Within HSE06 ΔSCF, a Si atom (bonded to 1 H at 1.46 Å and 3 O at 1.61 to 1.62 Å; 1.2 Å into the amorphous SiO2 from the interface) in a stack of Si(111) with an overlayer of SiO₂ (model 2) (remark: atoms' shifts narrowly missed their lab check; one small model of the interface; the frozen core made Si's shifts 12% too large in test molecules; includes this model's interface dipole) is found to have a core-level Si 2p binding-energy shift (relative to the mean line inside the Si) of 2.83 eV.
A Si atom (bonded to 3 C at 1.88 to 1.89 Å and 1 Si at 2.15 Å; bonded to the added Si; 5.7 Å into the 4H-SiC from the interface at the Si face (0001) of 4H-SiC) at Si on C's site (charge 0; 6.4 Å into the 4H-SiC from the interface at the Si face (0001) of 4H-SiC) in a stack of SiO₂ on 4H-SiC(0001) and (000-1) was studied in r²SCAN ΔSCF on HSE06 geometries (remark: atoms' shifts narrowly missed their lab check; one small model of the interface; the frozen core made Si's shifts 12% too large in test molecules), where its core-level Si 2p binding-energy shift (relative to the mean line inside the 4H-SiC without the defect) equals -0.71 eV.
A pair made of an interstitial Li atom and Ga on a lattice site (Liᵢ–Ga_Si) in diamond cubic Si (Fd3̄m, cubic) (charge 0, atom: Si with 3 Si at 2.35 to 2.38 Å, 1 Ga at 2.43 Å and 1 Li at 2.70 Å, 2.4 Å from the defect) was studied in r²SCAN ΔSCF (remark: such values missed their lab check; one k-point can split like atoms by about 0.3 eV; the frozen core may make Si's shifts 10 to 20% too large), where its core-level Si 2p binding-energy shift (relative to the perfect crystal) equals -0.27 eV, its initial-state part of the Si 2p shift (relative to the perfect crystal) equals -0.23 eV and its final-state (screening) part of the Si 2p shift (relative to the perfect crystal) equals -0.04 eV.